DFT results

Crystal, Symmetry, System, measured, Functional, Mean electron mass [electron masses]
wurtzite CdS, P6₃mc, under an applied pressure of 4.5 GPa, CdS (P63mc) at ambient pressure: electron mass 0.2 m_e (300 K), DFT (PBEsol), 0.13
rock-salt SrS, -, -, -, DFT-LDA, 0.40
CaHgZnTe3, P3m1, -, -, DFT-LDA, 0.05
Si₂N₂O, Cmc2₁, under an applied pressure of 8 GPa, -, r2SCAN meta-GGA, 0.46
ordered Mg₀.₅Hg₀.₅S, P4̄m2, "+2% biaxial strain parallel to (001), zero out-of-plane strain", -, DFT (PBEsol), 0.13
PbNb2O6, P-31m, -, -, DFT (PBEsol), 0.99
AlBN₂, R3m, biaxially strained by +3% in the (0001) plane, -, DFT-LDA, 0.40
zinc-blende BP, F-43m, -, "electron mass 0.67 m_e (zincblende, 300 K)", DFT-LDA, 0.30